DFT results

formula & symmetry & system & method & surface energy [J/m²] \\
\hline
ordered MoSi$_{0.5}$Ge$_{0.5}$ & P2$_1$, #4 & (100) face, d$_{slab}$ = 4.9 Å & PET-OMat-S (machine-learned potential) & 1.78 \\
InF$_3$ (indium trifluoride) & R-3c, #167 & (11-20) face, d$_{slab}$ = 5.4 Å & MACE-MPA-0 (machine-learned potential) & 0.68 \\